{"compound": "(101) surface of α-cristobalite SiO2 with 4.9 Q³ silanols/nm²", "system": "band of the bend of CH bonded to two C and Hf (the 3rd highest in wavenumber of 4 such; 6 modes per cell) at the reacting site after the step O-H* + Hf(MeCp)2Me(OMe) → O-Hf(MeCp)2Me* + MeOH, cell covering 1.6 square nanometres", "method": "rev-vdW-DF2", "remark": "not checked against measurements; the product may have lower forms", "I_IR per cell (E ⊥ surface) [km/mol]": 17}
{"compound": "H/Si(001)-(2×1) (fully covered apart from the reacting sites)", "system": "band of the Si-Cl stretch of Cl bonded to Si (one mode per cell) at the reacting site after the step BCl3(g) → BCl2* + Cl* (at the two atoms of one dimer (bare Si and bare Si)), cell covering 2.4 square nanometres", "method": "r²SCAN+rVV10", "remark": "not checked against measurements; the product may have lower forms", "I_IR per cell (E ⊥ surface) [km/mol]": 18}
{"compound": "NH2/NH-terminated β-Si3N4(0001) (6.0 NH2 nm⁻², 6.0 NH nm⁻²)", "system": "band of the less bonded N-H stretch of hydrogen-bonded NH2 bonded to Hf and Si (one mode per cell) at the reacting site after the step N-H* + HfCl4 → N-HfCl3* + HCl, cell covering 1.5 square nanometres", "method": "PBEsol", "remark": "not checked against measurements; the product may have lower forms; rough, from few k-points", "in-plane IR intensity per cell (x + y) [km/mol]": 34}
{"compound": "Ru(0001) (clean)", "system": "band of the Si-C stretch of CH3 bonded to Si (one mode per cell) at the reacting site after the step SiHMe3 → SiMe3* + H*, cell covering 1.0 square nanometres", "method": "r²SCAN+rVV10", "remark": "not checked against measurements; the product may have lower forms", "I_IR per cell (E ⊥ surface) [km/mol]": 2.1}
{"compound": "InGaZnO4 (amorphous, surface OH: 6.9 nm⁻²)", "system": "band of the Al-O stretch of O bonded to Al, In and Zn (mixed with the skeletal bend at Al bonded to Cl and three O; Zn-O stretch of O bonded to Al, In and Zn; the lower in wavenumber of 2 such; one mode per cell) at the reacting site after the step O-H* + O-AlCl2* → (O)2AlCl* + HCl (earlier: AlCl3 monomer binds at O-H and loses Cl as HCl), cell covering 1.2 square nanometres", "method": "PBEsol", "remark": "not checked against measurements; one small patch, and a learned potential made the glass; other bonds also changed, which the equation doesn't show; the product may have lower forms; rough, from few k-points", "in-plane IR intensity per cell (x + y) [km/mol]": 390}
{"compound": "hydroxylated m-HfO2(001) with 7.6 bridging OH/nm²", "system": "band of the O-H stretch of hydrogen-bonded OH bonded to two Hf (the 3rd highest in wavenumber of 3 such; one mode per cell) at the reacting site before the step O-H* + (O)2HfCl2* → (O)3HfCl* + HCl (earlier: HfCl4 binds at O-H and loses Cl as HCl, then the grafted group loses Cl as HCl to another O-H; one surface proton had also moved), cell covering 1.1 square nanometres", "method": "r²SCAN+rVV10", "remark": "not checked against measurements", "I_IR per cell (E ⊥ surface) [km/mol]": 1.3}